Relaxed structures from a DFT study of AlHCl2 adsorbed on Al-terminated NiAl(100)

They can include metastable forms and reference structures, such as a clean host or a free molecule. Learned potentials proposed many of the starting structures, and made any amorphous part.

A slab (Al49Cl2HNi36), relaxed in rev-vdW-DF2 with the first 48 atoms held:
88
Lattice="10.3862 0 0 -3.9947 9.5872 0 0 0 25" pbc="T T F"
Al 1.997 0.4 6
Al 5.992 1.198 6
Al -0.399 1.997 6
Al 3.595 2.796 6
Al 7.59 3.595 6
Al 1.198 4.394 6
Al 5.193 5.193 6
Al -1.198 5.992 6
Al 2.796 6.791 6
Al 6.791 7.59 6
Al 0.399 8.389 6
Al 4.394 9.188 6
Ni 0 0 7.44
Ni 3.995 0.799 7.44
Ni 7.989 1.598 7.44
Ni 1.598 2.397 7.44
Ni 5.593 3.196 7.44
Ni -0.799 3.995 7.44
Ni 3.196 4.794 7.44
Ni 7.19 5.593 7.44
Ni 0.799 6.392 7.44
Ni 4.794 7.19 7.44
Ni -1.598 7.989 7.44
Ni 2.397 8.788 7.44
Al 1.997 0.4 8.881
Al 5.992 1.198 8.881
Al -0.399 1.997 8.881
Al 3.595 2.796 8.881
Al 7.59 3.595 8.881
Al 1.198 4.394 8.881
Al 5.193 5.193 8.881
Al -1.198 5.992 8.881
Al 2.796 6.791 8.881
Al 6.791 7.59 8.881
Al 0.399 8.389 8.881
Al 4.394 9.188 8.881
Ni 0 0 10.321
Ni 3.995 0.799 10.321
Ni 7.989 1.598 10.321
Ni 1.598 2.397 10.321
Ni 5.593 3.196 10.321
Ni -0.799 3.995 10.321
Ni 3.196 4.794 10.321
Ni 7.19 5.593 10.321
Ni 0.799 6.392 10.321
Ni 4.794 7.19 10.321
Ni -1.598 7.989 10.321
Ni 2.397 8.788 10.321
Al 2.029 0.407 11.775
Al 5.98 1.204 11.763
Al -0.394 1.989 11.778
Al 3.588 2.794 11.794
Al 7.572 3.605 11.753
Al 1.193 4.38 11.764
Al 5.182 5.177 11.772
Al -1.199 5.984 11.754
Al 2.797 6.803 11.759
Al 6.796 7.589 11.764
Al 0.408 8.402 11.762
Al 4.4 9.188 11.751
Ni 0.051 0.006 13.228
Ni 7.97 1.624 13.217
Ni -0.826 3.953 13.223
Ni 3.139 4.822 13.246
Ni 0.808 6.389 13.186
Ni 4.801 7.174 13.208
Ni -1.579 7.972 13.204
Ni 4.042 0.806 13.33
Ni 1.569 2.38 13.304
Ni 5.594 3.18 13.316
Ni 7.179 5.603 13.259
Ni 2.41 8.829 13.274
Al 4.455 9.172 14.533
Al 2.034 0.363 14.626
Al 3.567 2.833 14.62
Al 7.595 3.646 14.601
Al 1.14 4.406 14.608
Al 5.152 5.207 14.603
Al -1.17 5.991 14.576
Al 2.789 6.823 14.602
Al 6.808 7.589 14.616
Al 0.4 8.345 14.593
Al 6.03 1.197 14.659
Al -0.4 1.942 14.718
H 7.69 3.612 16.299
Al 8.592 2.195 16.863
Cl 6.474 1.091 16.959
Cl 9.016 2.566 18.908

A slab (Al49Cl2HNi36), relaxed in rev-vdW-DF2 with the first 48 atoms held:
88
Lattice="10.3862 0 0 -3.9947 9.5872 0 0 0 25" pbc="T T F"
Al 1.997 0.4 6
Al 5.992 1.198 6
Al -0.399 1.997 6
Al 3.595 2.796 6
Al 7.59 3.595 6
Al 1.198 4.394 6
Al 5.193 5.193 6
Al -1.198 5.992 6
Al 2.796 6.791 6
Al 6.791 7.59 6
Al 0.399 8.389 6
Al 4.394 9.188 6
Ni 0 0 7.44
Ni 3.995 0.799 7.44
Ni 7.989 1.598 7.44
Ni 1.598 2.397 7.44
Ni 5.593 3.196 7.44
Ni -0.799 3.995 7.44
Ni 3.196 4.794 7.44
Ni 7.19 5.593 7.44
Ni 0.799 6.392 7.44
Ni 4.794 7.19 7.44
Ni -1.598 7.989 7.44
Ni 2.397 8.788 7.44
Al 1.997 0.4 8.881
Al 5.992 1.198 8.881
Al -0.399 1.997 8.881
Al 3.595 2.796 8.881
Al 7.59 3.595 8.881
Al 1.198 4.394 8.881
Al 5.193 5.193 8.881
Al -1.198 5.992 8.881
Al 2.796 6.791 8.881
Al 6.791 7.59 8.881
Al 0.399 8.389 8.881
Al 4.394 9.188 8.881
Ni 0 0 10.321
Ni 3.995 0.799 10.321
Ni 7.989 1.598 10.321
Ni 1.598 2.397 10.321
Ni 5.593 3.196 10.321
Ni -0.799 3.995 10.321
Ni 3.196 4.794 10.321
Ni 7.19 5.593 10.321
Ni 0.799 6.392 10.321
Ni 4.794 7.19 10.321
Ni -1.598 7.989 10.321
Ni 2.397 8.788 10.321
Al 2.002 0.415 11.759
Al 6.002 1.214 11.763
Al -0.396 2.002 11.785
Al 3.607 2.803 11.786
Al 7.584 3.606 11.773
Al 1.193 4.393 11.765
Al 5.176 5.182 11.786
Al -1.207 5.988 11.764
Al 2.796 6.774 11.758
Al 6.792 7.579 11.769
Al 0.402 8.37 11.751
Al 4.396 9.199 11.753
Ni 4.027 0.762 13.203
Ni 4.783 7.216 13.204
Ni -1.593 8.024 13.201
Ni 2.399 8.777 13.167
Ni -3.986 9.582 13.218
Ni 8.001 1.633 13.261
Ni 1.597 2.424 13.275
Ni 5.635 3.196 13.326
Ni -0.801 3.981 13.288
Ni 3.129 4.785 13.305
Ni 7.142 5.575 13.309
Ni 0.813 6.364 13.274
Al -1.221 6.044 14.532
Al 2.025 0.403 14.601
Al 6.008 1.143 14.593
Al 3.623 2.75 14.604
Al 5.124 5.22 14.618
Al 2.809 6.835 14.597
Al 6.783 7.613 14.614
Al 0.414 8.374 14.604
Al 4.38 9.194 14.594
Al -0.377 1.91 14.687
Al 7.617 3.604 14.675
Al 1.159 4.386 14.673
Cl 7.767 3.693 17.017
Cl 0.991 4.43 17.015
Al -0.516 2.596 17.12
H -0.416 2.113 18.629

A slab (Al49Cl2HNi36), relaxed in rev-vdW-DF2 with the first 48 atoms held:
88
Lattice="10.3862 0 0 -3.9947 9.5872 0 0 0 25" pbc="T T F"
Al 1.997 0.4 6
Al 5.992 1.198 6
Al -0.399 1.997 6
Al 3.595 2.796 6
Al 7.59 3.595 6
Al 1.198 4.394 6
Al 5.193 5.193 6
Al -1.198 5.992 6
Al 2.796 6.791 6
Al 6.791 7.59 6
Al 0.399 8.389 6
Al 4.394 9.188 6
Ni 0 0 7.44
Ni 3.995 0.799 7.44
Ni 7.989 1.598 7.44
Ni 1.598 2.397 7.44
Ni 5.593 3.196 7.44
Ni -0.799 3.995 7.44
Ni 3.196 4.794 7.44
Ni 7.19 5.593 7.44
Ni 0.799 6.392 7.44
Ni 4.794 7.19 7.44
Ni -1.598 7.989 7.44
Ni 2.397 8.788 7.44
Al 1.997 0.4 8.881
Al 5.992 1.198 8.881
Al -0.399 1.997 8.881
Al 3.595 2.796 8.881
Al 7.59 3.595 8.881
Al 1.198 4.394 8.881
Al 5.193 5.193 8.881
Al -1.198 5.992 8.881
Al 2.796 6.791 8.881
Al 6.791 7.59 8.881
Al 0.399 8.389 8.881
Al 4.394 9.188 8.881
Ni 0 0 10.321
Ni 3.995 0.799 10.321
Ni 7.989 1.598 10.321
Ni 1.598 2.397 10.321
Ni 5.593 3.196 10.321
Ni -0.799 3.995 10.321
Ni 3.196 4.794 10.321
Ni 7.19 5.593 10.321
Ni 0.799 6.392 10.321
Ni 4.794 7.19 10.321
Ni -1.598 7.989 10.321
Ni 2.397 8.788 10.321
Al 5.996 1.2 11.748
Al 4.404 9.183 11.746
Al 1.998 0.383 11.787
Al -0.398 2 11.773
Al 3.586 2.789 11.762
Al 7.586 3.603 11.752
Al 1.21 4.403 11.758
Al 5.202 5.197 11.772
Al -1.204 6.011 11.774
Al 2.785 6.783 11.761
Al 6.799 7.601 11.786
Al 0.386 8.371 11.773
Ni 4.031 0.774 13.21
Ni 8.001 1.581 13.192
Ni 1.56 2.401 13.239
Ni 5.571 3.183 13.215
Ni -0.776 4.021 13.221
Ni 4.768 7.205 13.197
Ni 2.403 8.794 13.184
Ni -0.014 0.036 13.289
Ni 3.223 4.786 13.268
Ni 7.213 5.596 13.298
Ni 0.78 6.374 13.309
Ni -1.605 7.978 13.37
Al 7.572 3.543 14.538
Al 2.016 0.437 14.624
Al 6.018 1.191 14.601
Al 3.605 2.752 14.585
Al 1.254 4.378 14.601
Al 5.2 5.198 14.618
Al 2.804 6.815 14.589
Al 6.727 7.608 14.613
Al 0.443 8.403 14.614
Al 4.365 9.183 14.601
Al -0.462 1.997 14.713
Al -1.206 5.966 14.664
H 1.211 4.29 16.299
Al -0.212 3.394 16.86
Cl -1.297 5.517 16.962
Cl 0.163 2.965 18.903

A slab (Al49Cl2HNi36), relaxed in rev-vdW-DF2 with the first 48 atoms held:
88
Lattice="10.3862 0 0 -3.9947 9.5872 0 0 0 25" pbc="T T F"
Al 1.997 0.4 6
Al 5.992 1.198 6
Al -0.399 1.997 6
Al 3.595 2.796 6
Al 7.59 3.595 6
Al 1.198 4.394 6
Al 5.193 5.193 6
Al -1.198 5.992 6
Al 2.796 6.791 6
Al 6.791 7.59 6
Al 0.399 8.389 6
Al 4.394 9.188 6
Ni 0 0 7.44
Ni 3.995 0.799 7.44
Ni 7.989 1.598 7.44
Ni 1.598 2.397 7.44
Ni 5.593 3.196 7.44
Ni -0.799 3.995 7.44
Ni 3.196 4.794 7.44
Ni 7.19 5.593 7.44
Ni 0.799 6.392 7.44
Ni 4.794 7.19 7.44
Ni -1.598 7.989 7.44
Ni 2.397 8.788 7.44
Al 1.997 0.4 8.881
Al 5.992 1.198 8.881
Al -0.399 1.997 8.881
Al 3.595 2.796 8.881
Al 7.59 3.595 8.881
Al 1.198 4.394 8.881
Al 5.193 5.193 8.881
Al -1.198 5.992 8.881
Al 2.796 6.791 8.881
Al 6.791 7.59 8.881
Al 0.399 8.389 8.881
Al 4.394 9.188 8.881
Ni 0 0 10.321
Ni 3.995 0.799 10.321
Ni 7.989 1.598 10.321
Ni 1.598 2.397 10.321
Ni 5.593 3.196 10.321
Ni -0.799 3.995 10.321
Ni 3.196 4.794 10.321
Ni 7.19 5.593 10.321
Ni 0.799 6.392 10.321
Ni 4.794 7.19 10.321
Ni -1.598 7.989 10.321
Ni 2.397 8.788 10.321
Al 1.98 0.409 11.753
Al 5.986 1.184 11.764
Al -0.411 1.982 11.772
Al 3.594 2.788 11.754
Al 7.59 3.608 11.759
Al 1.204 4.394 11.764
Al 5.201 5.206 11.761
Al -1.193 5.992 11.751
Al 2.828 6.798 11.775
Al 6.779 7.595 11.763
Al 0.404 8.38 11.778
Al 4.387 9.186 11.794
Ni 3.967 0.757 13.223
Ni 7.933 1.627 13.247
Ni 5.602 3.193 13.186
Ni -0.792 3.978 13.209
Ni 3.215 4.776 13.203
Ni 0.849 6.397 13.228
Ni -1.618 8.015 13.217
Ni 1.587 2.407 13.259
Ni 7.203 5.633 13.274
Ni 4.84 7.197 13.329
Ni 2.369 8.771 13.304
Ni 6.393 9.571 13.315
Al -1.138 5.977 14.533
Al 2.002 0.451 14.601
Al 5.933 1.21 14.608
Al -0.441 2.01 14.603
Al 3.623 2.794 14.577
Al 7.583 3.628 14.602
Al 1.215 4.393 14.616
Al 5.194 5.149 14.592
Al 2.833 6.754 14.626
Al 4.366 9.225 14.62
Al 6.828 7.588 14.658
Al 0.399 8.333 14.717
H 2.096 0.416 16.299
Al -0.999 8.584 16.861
Cl -3.117 7.482 16.957
Cl -0.573 8.951 18.906

A slab (Al49Cl2HNi36), relaxed in rev-vdW-DF2 with the first 48 atoms held:
88
Lattice="10.3862 0 0 -3.9947 9.5872 0 0 0 25" pbc="T T F"
Al 1.997 0.4 6
Al 5.992 1.198 6
Al -0.399 1.997 6
Al 3.595 2.796 6
Al 7.59 3.595 6
Al 1.198 4.394 6
Al 5.193 5.193 6
Al -1.198 5.992 6
Al 2.796 6.791 6
Al 6.791 7.59 6
Al 0.399 8.389 6
Al 4.394 9.188 6
Ni 0 0 7.44
Ni 3.995 0.799 7.44
Ni 7.989 1.598 7.44
Ni 1.598 2.397 7.44
Ni 5.593 3.196 7.44
Ni -0.799 3.995 7.44
Ni 3.196 4.794 7.44
Ni 7.19 5.593 7.44
Ni 0.799 6.392 7.44
Ni 4.794 7.19 7.44
Ni -1.598 7.989 7.44
Ni 2.397 8.788 7.44
Al 1.997 0.4 8.881
Al 5.992 1.198 8.881
Al -0.399 1.997 8.881
Al 3.595 2.796 8.881
Al 7.59 3.595 8.881
Al 1.198 4.394 8.881
Al 5.193 5.193 8.881
Al -1.198 5.992 8.881
Al 2.796 6.791 8.881
Al 6.791 7.59 8.881
Al 0.399 8.389 8.881
Al 4.394 9.188 8.881
Ni 0 0 10.321
Ni 3.995 0.799 10.321
Ni 7.989 1.598 10.321
Ni 1.598 2.397 10.321
Ni 5.593 3.196 10.321
Ni -0.799 3.995 10.321
Ni 3.196 4.794 10.321
Ni 7.19 5.593 10.321
Ni 0.799 6.392 10.321
Ni 4.794 7.19 10.321
Ni -1.598 7.989 10.321
Ni 2.397 8.788 10.321
Al 1.188 4.39 11.742
Al 2.808 6.813 11.745
Al 0.405 8.397 11.738
Al 1.985 0.391 11.752
Al 6.012 1.206 11.769
Al -0.419 1.987 11.772
Al 3.608 2.81 11.755
Al 7.59 3.58 11.793
Al 5.204 5.194 11.771
Al -1.21 5.971 11.753
Al 6.783 7.582 11.767
Al 4.395 9.205 11.815
Ni 0.809 6.397 13.144
Ni 3.97 0.805 13.2
Ni 1.621 2.405 13.2
Ni 3.174 4.843 13.175
Ni -1.589 7.948 13.171
Ni 5.604 3.198 13.289
Ni -0.811 3.973 13.277
Ni 7.184 5.595 13.291
Ni 4.8 7.178 13.254
Ni 2.404 8.807 13.255
Ni 6.382 9.58 13.277
Ni 7.994 1.587 13.485
Al 0.38 8.343 14.549
Al 2.045 0.355 14.57
Al 5.842 1.167 14.587
Al -0.244 2.017 14.589
Al 3.548 2.845 14.58
Al 1.212 4.446 14.56
Al 5.143 5.19 14.618
Al -1.155 5.997 14.595
Al 2.762 6.799 14.602
Al 6.829 7.593 14.623
Al 7.578 3.655 14.675
Al 4.415 9.063 14.768
Al 8.017 1.453 16.338
H 7.669 3.209 16.352
Cl 5.75 1.223 16.953
Cl -0.187 2.112 16.954
